Calculated properties

- α-cristobalite SiO<sub>2</sub>(101) slab bearing 4.9 single silanols (≡Si-OH) per square nanometer of surface, band of the rock of CH3 bonded to N (mixed with the antisymmetric deformation of CH3 bonded to N; the highest in wavenumber of 3 such; one mode per cell) at the reacting site before the step O-Hf(C5H5)(NMe2)(OH)* + H2O → O-Hf(C5H5)(OH)2* + HNMe2 (earlier: HfCp(NMe2)3 binds at O-H and loses NMe2 as HNMe2, then H2O replaces the grafted group's NMe2 with OH, releasing HNMe2), supercell cross-section 1.6 nm²: r2SCAN+rVV10 (remark: such values missed their lab check in r2SCAN+rVV10) harmonic wavenumber 1274 cm-1
- (2×1)-reconstructed Si(100) surface with each dimer atom capped by a single H, band of the Hf-N stretch of N bonded to two C and Hf (mixed with the rock of CH3 bonded to N; symmetric N-C stretch of CH3 bonded to N; 2 modes per cell) at the reacting site after the step Si-H* + HfCp(NMe2)3 → Si-Hf(C5H5)(NMe2)2* + HNMe2, supercell cross-section 1.2 nm²: rev-vdW-DF2 (remark: the product may have lower forms) harmonic wavenumber (intensity-weighted mean) 526 cm-1